{"compound": "Ag4CuAl5", "space_group": "P-6m2", "system": "pressure: 3 GPa", "method": "DFT (PBEsol)", "N(E) within ~0.2 eV of EF [states/eV per atom]": 0.248}
{"compound": "Na3Cl2Br", "space_group": "P-6m2", "method": "DFT (PBEsol)", "directionally averaged hole effective mass (harmonic mean) [mₑ]": 1.057, "arithmetic mean of the Voigt and Reuss shear moduli [GPa]": 10.80, "polycrystalline Young's modulus (Hill) [GPa]": 28.15, "c11 [GPa]": 39.62, "c12 [GPa]": 16.93}
{"compound": "AgCu11Al4", "space_group": "P-4m2", "system": "+0.5% (001) biaxial strain", "method": "PET-OMAD-S (machine-learned potential)", "volume [Å^3/atom]": 12}
{"compound": "ordered KTa0.5Nb0.5O3", "space_group": "R3m", "system": "biaxially strained by +2.25% in the (0001) plane, cell otherwise fixed", "method": "PET-OMat-S (machine-learned potential)", "energy relative to the unstrained structure [meV per atom]": 11.20, "average in-plane stress (σxx + σyy)/2 (tensile > 0) [GPa]": 5.505}
{"compound": "rock-salt hafnium carbide", "method": "DFT (PBE)", "bulk modulus B [GPa]": 241, "experiment": "bulk modulus = 243 GPa (rock salt, single crystal, from measured single-crystal elastic constants)"}
{"compound": "Ti2MoCu3", "space_group": "P3m1", "system": "pressure: 15 GPa", "method": "DFT (PBEsol)", "volume [Å^3/atom]": 13}
{"compound": "Cd3Zn3STe5", "space_group": "P3m1", "method": "HSE06 hybrid DFT", "calculated smallest direct gap [eV]": 1.301}
{"compound": "BiSbSeTe2", "system": "freestanding sheet", "method": "LDA (VWN)", "calculated smallest direct gap [eV]": 0.996}
{"compound": "WSTe", "system": "freestanding sheet", "method": "DFT (PBEsol)", "remark": "doubtful", "CBM depth below vacuum [eV]": 3.7}
{"compound": "Pd3Y2AlI2", "space_group": "I-4m2", "method": "PBE+D3(BJ)", "volume [Å^3/atom]": 25}
{"compound": "Tl2DyCuCl6", "space_group": "Fm-3m", "method": "DFT-LDA", "N(E) within ~0.2 eV of EF [states/eV per atom]": 1.778, "spin polarization near the Fermi level [%]": -99.94, "largest local magnetic moment (spin contribution) [Bohr magnetons]": 4.723}
{"compound": "B2PSb", "space_group": "P3m1", "method": "HSE06@PBE", "calculated smallest direct gap [eV]": 1.789}
{"compound": "HfTaC2", "space_group": "P-4m2", "method": "vdW-DF", "remark": "without LO-TO splitting", "highest optical phonon frequency at Γ [1/cm]": 713}
{"compound": "zinc-blende ZnS", "space_group": "F-43m", "method": "RPBE", "remark": "doubtful: it includes the strain energy of another functional's geometry", "energy per atom referenced to form 1 in space group P63mc [meV per atom]": -2.77}
{"compound": "Mn3Ir", "space_group": "P6_3/mmc", "system": "uniaxial strain ε = +4.5% along [1-100]", "method": "r2SCAN meta-GGA", "N(E) within ~0.2 eV of EF [states/eV per atom]": 1.054}
{"compound": "Li2CuGaAs2", "space_group": "R3m", "system": "pressure: 10 GPa", "method": "vdW-DF-cx", "N(E) within ~0.2 eV of EF [states/eV per atom]": 0.063}
{"compound": "ordered Ga0.6In0.4Sb", "space_group": "R3m", "method": "vdW-DF2", "remark": "doubtful", "N(E) within ~0.2 eV of EF [states/eV per atom]": 0.082}
{"compound": "SnGe2N4", "space_group": "R3m", "method": "DFT-LDA", "remark": "doubtful", "directionally averaged hole effective mass (harmonic mean) [mₑ]": 0.867}
{"compound": "BN (boron nitride)", "system": "freestanding sheet, -1% in-plane biaxial strain", "method": "DFT (PBE)", "CBM depth below vacuum [eV]": 1.2}
{"compound": "Co3Ir2Si10", "space_group": "R-3m", "system": "-1.6% (010) biaxial strain", "method": "r2SCAN meta-GGA", "volume [Å^3/atom]": 13}
{"compound": "ordered Zr0.75Hf0.25O2", "space_group": "P-4m2", "system": "in the Zr3TiO8 lattice", "method": "DFT (PBEsol)", "remark": "doubtful", "directionally averaged hole effective mass (harmonic mean) [mₑ]": 1.138}
{"compound": "ScAl2N3", "space_group": "P3m1", "method": "GW (G₀W₀@LDA)", "calculated bandgap energy [eV]": 4.1}
{"compound": "CuBiF4", "space_group": "R-3m", "system": "pressure: 10 GPa", "method": "HSE03", "calculated bandgap energy [eV]": 2.3}
{"compound": "HfWN2", "space_group": "P-6", "method": "SevenNet-l3i5 (machine-learned potential)", "min. optical phonon freq. at Γ (imag. as negative) [1/cm]": 67.68}